crystal  symmetry  method  net magnetization [μB per atom]
Na2InSbS4  P2/m  r2SCAN  0.00